DFT results

According to DFT-LDA, BeHgZn2S4 (R3m) (remark: doubtful: it includes the strain energy of another functional's geometry) has a formation energy of -0.72 eV per atom. According to DFT (PBEsol), SnSi₂Ge₂O₉ (C2) (remark: doubtful) has an electron effective mass of 2.08 electron masses. According to DFT (PBEsol), La₂ScCu (P4mm) has a formation energy of -0.04 eV per atom. According to DFT (PBEsol), CdInSbSe (R3m) has a lowest optical phonon at the zone centre (negative if imaginary) of 31.99 cm⁻¹. At the PET-MAD-S 1.6 (machine-learned potential) level, Ga₅AlP₅As (P3m1) shows a mean lattice thermal conductivity at 300 K of 59.62 W/(m K), a lattice thermal conductivity across the c axis at 300 K of 65.56 W/(m K), a lattice thermal conductivity along the c axis at 300 K of 47.72 W/(m K) and a mean lattice thermal conductivity at 300 K with a single isotope of each element of 62.17 W/(m K). At the r2SCAN+rVV10 level, Pb₂SnSeTe₂ (Imm2) (remark: doubtful) shows an electron effective mass of 0.14 electron masses. At the r2SCAN meta-GGA level, CsCuSe (Cmcm) (uniaxial strain ε = -1.2% along [100]) shows a static dielectric constant of 6.9. According to SevenNet-l3i5 (machine-learned potential), orthorhombic VIr (uniaxial strain ε = -1.5% along [100]) (remark: doubtful: it relaxed to a cell whose proportions differ from the given one's by over 8%) has a lowest optical phonon at the zone centre (negative if imaginary) of 38.15 cm⁻¹. At the TM level, YAlIn₂N₄ (P4̄2m) shows a volume of 14.7 Å³ per atom. According to PET-OMat-S (machine-learned potential), GaAl₃P₂As₂ (Pmm2) has a volume of 22.2 Å³ per atom. According to SevenNet-l3i5 (machine-learned potential), Zn3Mg2STe4 (R3m) (on the lattice of Cd3Mg2STe4) (remark: without LO-TO splitting) has a highest zone-center phonon of 273 cm⁻¹. According to HISS, Au₂Cu₂Sn (I4mm) has a calculated band gap of 0.00 eV.